First-principles data

r2SCAN predicts that tetragonal Ca-Ir-Bi compound Ca₅Ir₂Bi (I4/mcm) has an absorption cross section per particle volume (C_abs/V) for a small sphere immersed in water, 400 to 700 nm of 16 μm²/μm³ and an absorption cross section per particle volume (C_abs/V) for a small sphere immersed in water, 700 to 1350 nm of 9.2 μm²/μm³. r2SCAN gives orthorhombic lanthanum yttrium sulfide LaY₄S₅ (Immm) an absorption cross section per particle volume (C_abs/V) for a small sphere immersed in water, 400 to 700 nm of 63 μm²/μm³ and an absorption cross section per particle volume (C_abs/V) for a small sphere immersed in water, 700 to 1350 nm of 3.1 μm²/μm³.